| compound | symmetry | case | method | remark | electron affinity [eV] | experiment |
|---|---|---|---|---|---|---|
| Al5As2Sb3 | I-4m2 | (100) surface, 8.5 Å film | PBEsol | - | 4.3 | - |
| In3PAs2 (110) surface | C2221, orthorhombic | 11.4 Å film | HSEsol | - | 3.8 | - |
| strontium chloride SrCl2 | Pnnm, orthorhombic | (010) slab, 13.3 Å film | PBE | - | 2.4 | - |
| Be3HgS2Se2 (11-20) surface | R3m, rhombohedral | 5.5 Å film | PBEsol | - | 4.2 | - |
| gallium aluminum antimonide GaAlSb2 | P3m1, trigonal | (11-20) slab, 4.4 Å film | r2SCAN | - | 3.8 | - |
| In3Se2S | Cm | sheet, 2 layers | vdW-DF2 | - | 4.8 | - |
| SbVC2 | R3m, rhombohedral | 2D form, 3 layers | PBE+D3(BJ) | doubtful | 5.6 | - |
| hexagonal La2O3 (0001) surface | - | 6.0 Å film | PBE | - | 1.7 | La2O3 (P-3m1): electron affinity 1.9 eV |